r2SCAN+rVV10 predicts that the etch step PF3(g) → F (on 1 Ga) + PF2 (on 1 Ga and 1 N), with the surface's Ga-N formed, and Ga-N parted (PF3 breaking its P-F bond) on bare GaN(10-10) slab (supercell cross-section 0.99 nm²) (remark: the path starts from an adduct; the saddle covers only a later part of the step) has a ZPE correction to the activation energy from the adsorbed state of -0.01 eV.
r2SCAN+rVV10 predicts that the etch step (*O)3Si(OH) + HF(g) + NH3(g) → (*O)3SiF + H2O(g) + NH3(g) (HF replacing OH, with NH3 as the proton's relay) on α-quartz SiO<sub>2</sub> (10-10) slab, vicinal silanol coverage 7.6 nm⁻² (supercell cross-section 1.31 nm²) (remark: a proton is already shared or passed in the adsorbed state; the saddle covers only a later part of the step) has a ZPE correction to the activation energy from the adsorbed state of -0.08 eV.
r2SCAN+rVV10 predicts that the reaction NH3 → NH2* + H* (dissociative adsorption) on adsorbate-free Au(111) (periodic surface cell, 1.16 nm²) has a zero-point energy correction to the activation energy from the adsorbed state of -0.25 eV, a ΔE<sub>ZPE</sub> of the TS with respect to the separated reactants of -0.16 eV, a ΔZPE_ads before reaction of 0.09 eV and a zero-point energy correction to the reaction energy from the separated reactants to the product of -0.14 eV.
r2SCAN+rVV10 gives the ligand transfer F* + Al(CH3)3 → CH3* + AlF(CH3)2, which hands CH3 to a top In atom (originally bonded to 3 O and 3 F) on fluorinated (111) facet of bixbyite In<sub>2</sub>O<sub>3</sub> carrying 3.4 F per square nanometre (1.78 nm^2 surface supercell) (remark: the reagent may bind far more strongly at the surface's O) a zero-point correction to the activation barrier from the adsorbed state of 0.03 eV and a zero-point energy correction to the pre-reaction adsorption energy of 0.03 eV.
r2SCAN+rVV10 gives the reaction GeH3SiH3(g) → GeH3* + SiH3* (dissociative adsorption) at the two atoms of one dimer (bare Si and bare Si) on otherwise Cl-terminated Si(001)-(2×1) (slab area 2.36 nm² per cell) a zero-point energy correction to the activation barrier from the adsorbed state of 0.00 eV, a change in zero-point energy from the separated reactants to the transition state of 0.00 eV, a ZPE correction to E<sub>ads</sub> (before reaction) of 0.01 eV and a zero-point correction to the reaction energy from the separated reactants to the product of 0.06 eV.
r2SCAN+rVV10 gives the ligand transfer F* + Al(CH3)3 → CH3* + AlF(CH3)2, which hands CH3 to a top La atom (originally bonded to 9 F; already with 1 CH3 in place of as many F) on (0001) surface of LaF<sub>3</sub> (1.33 nm^2 surface supercell) a zero-point correction to the activation barrier from the adsorbed state of -0.02 eV, a ZPVE correction to the saddle-point energy relative to isolated reactants of 0.06 eV and a zero-point energy correction to the pre-reaction adsorption energy of 0.08 eV.
r2SCAN+rVV10 gives the etch step (*Ge)2(*GeI)GeI + I2(g) → (*Ge)(*GeI)GeI2 + *GeI (I2 breaking the Ge-Ge back bond) on Ge(100)(2×1) with two I atoms per dimer (one on each Ge) (supercell cross-section 1.28 nm²) (remark: the saddle may be that of another motion) a ZPE correction to the activation energy from the adsorbed state of 0.00 eV and a ΔE<sub>ZPE</sub> of the transition state vs. separated reactants of 0.00 eV.
r2SCAN+rVV10 gives the reaction CH3* + H* → CH4(g) (recombinative desorption) at two top atoms that face each other across a trough (Al-CH3 and Sb-H) on otherwise clean (110)-oriented AlSb surface (periodic surface cell, 1.61 nm²) a ZPE contribution to the activation energy of -0.04 eV and a zero-point energy correction to the reaction energy to the separated products of 0.07 eV.
r2SCAN+rVV10 predicts that the reaction N-H* + MgCp2 → N-Mg(C5H5)* + CpH (first ligand exchange) on TiN(111), with a full layer of NH in the places of the next N (0.93 nm² cell) has a ZPE contribution to the barrier height from an intermediate of -0.11 eV, a ΔE<sub>ZPE</sub> of the TS with respect to the separated reactants of -0.03 eV, a ΔZPE_ads before reaction of 0.01 eV and a difference in zero-point energy between the separated products and the separated reactants (products minus reactants) of 0.00 eV.
r2SCAN+rVV10 predicts that the etch step CF4(g) → CF3 (on 3 Ni) + F (on 2 Ni) (CF4 breaking its C-F bond) on bare Ni(100) (0.96 nm² cell) has a zero-point correction to the activation barrier from the adsorbed state of -0.09 eV, a ZPVE correction to the saddle-point energy relative to isolated reactants of -0.08 eV, a zero-point energy correction to the pre-reaction adsorption energy of 0.01 eV and a zero-point energy correction to the reaction energy, from separated reactants to product of -0.08 eV.
r2SCAN+rVV10 gives the ligand transfer F* + Zn(acac)2 → acac* + ZnF(acac), which hands acac to a top Zn atom (originally bonded to 4 F and 1 O) on fluorinated wurtzite ZnO(10-10) with 11.9 F/nm² (1.34 nm^2 surface supercell) (remark: crowded by its periodic images; the saddle may be that of another motion; the surface is metastable, as it has a lower form) a zero-point correction to the activation barrier from the adsorbed state of -0.01 eV and a ZPVE correction to the saddle-point energy relative to isolated reactants of -0.01 eV.
r2SCAN+rVV10 gives the reaction O-Si(OEt)3* + H2O → O-Si(OH)(OEt)2* + EtOH (co-reactant's ligand exchange; following O-H* + Si(OEt)4 → O-Si(OEt)3* + EtOH; the grafted Si is bonded to two O of the surface) on hydroxylated m-HfO<sub>2</sub>(-111) with 2.3 terminal and 2.3 bridging OH groups per nm² (periodic surface cell, 1.31 nm²) a zero-point energy correction to the activation energy from the adsorbed state of -0.10 eV, a ΔE<sub>ZPE</sub> of the TS with respect to the separated reactants of 0.02 eV and a ΔZPE_ads before reaction of 0.12 eV.
r2SCAN+rVV10 predicts that the ligand transfer F* + AlCl(CH3)2 → Cl* + AlF(CH3)2, which hands Cl to a top Al atom (originally bonded to 5 F) on α-AlF<sub>3</sub> (11-20) surface (1.39 nm^2 surface supercell) has a zero-point correction to the activation barrier from the adsorbed state of -0.01 eV, a ZPVE correction to the saddle-point energy relative to isolated reactants of 0.05 eV, a zero-point energy correction to the pre-reaction adsorption energy of 0.07 eV and a reaction ZPE change, ΔZPE_rxn (separated products minus separated reactants) of -0.01 eV.
r2SCAN+rVV10 gives the reaction GaCl(g) + H* → GaHCl* (insertion in a surface bond) at a surface N atom on H/InN(000-1) (0.75 ML H coverage, 1.30 nm² surface cell) a zero-point energy correction to the activation energy from the adsorbed state of -0.17 eV, a ΔE<sub>ZPE</sub> of the TS with respect to the separated reactants of -0.14 eV, a ΔZPE_ads before reaction of 0.02 eV and a zero-point energy correction to the reaction energy from the separated reactants to the product of -0.08 eV.
r2SCAN+rVV10 gives the reaction Ge2H6(g) → Ge2H5* + H* (dissociative adsorption; Ge2H5 goes to the Sn atom and H to the Ge atom) at neighbouring atoms of two dimers in one row (bare Ge and bare Sn) on clean Ge(001)-(2×1) (periodic surface cell, 2.56 nm²) a zero-point energy correction to the activation energy from the adsorbed state of -0.10 eV, a ΔE<sub>ZPE</sub> of the TS with respect to the separated reactants of -0.10 eV, a ΔZPE_ads before reaction of 0.01 eV and a zero-point energy correction to the reaction energy from the separated reactants to the product of -0.01 eV.
r2SCAN+rVV10 gives the etch step (*As)2(*AsH)GaF → the surface without it + GaF(g) (GaF leaving; once the site has reacted with 1 HF) on bare GaAs(110) slab (supercell cross-section 1.35 nm²) (remark: a structure isn't fully relaxed; it's only for a move to another site; the saddle may be that of another motion) a zero-point vibrational energy correction to the barrier of -0.05 eV.
r2SCAN+rVV10 gives the reaction C2H5* + H* → C2H6(g) (recombinative desorption) at two top atoms that face each other across a trough (In-C2H5 and As-H) on otherwise clean InAs(110) (1.57 nm² cell) a ZPE contribution to the activation energy of -0.06 eV and a zero-point energy correction to the reaction energy to the separated products of 0.08 eV.
r2SCAN+rVV10 gives the ligand transfer F* + HCOOH → HCOO* + HF, which hands HCOO to a top In atom (originally bonded to 6 F) on (01-12) surface of InF<sub>3</sub> (1.17 nm^2 surface supercell) a zero-point correction to the activation barrier from the adsorbed state of -0.06 eV, a ZPVE correction to the saddle-point energy relative to isolated reactants of -0.08 eV and a zero-point energy correction to the pre-reaction adsorption energy of -0.02 eV.
r2SCAN+rVV10 predicts that the reaction H2 → H* + H* (dissociative adsorption) on adsorbate-free Ag(111) (periodic surface cell, 1.15 nm²) has a zero-point energy correction to the activation energy from the adsorbed state of -0.10 eV, a ΔE<sub>ZPE</sub> of the TS with respect to the separated reactants of -0.07 eV, a ΔZPE_ads before reaction of 0.02 eV and a zero-point energy correction to the reaction energy from the separated reactants to the product of -0.01 eV.